According to r2SCAN+D3(BJ)-ATM, Ag3Pt4Zn in I4/mmm has an E_form of -0.13 eV per atom. At the PBEsol level, In3SiCN3 in Pm, no. 6 shows an E_form of -0.11 eV per atom. Experimentally, TiN (Fm-3m) has a formation enthalpy of -80 kcal/mol (298 K). At the PET-OMAD-S (machine-learned potential) level, TiN in F-43m, no. 216 shows an E_form of -1.58 eV per atom. According to optB86b-vdW, In3B4P4As3 in R3m, no. 160 (remark: doubtful: it includes the strain energy of another functional's geometry) has an E_form of 0.12 eV per atom.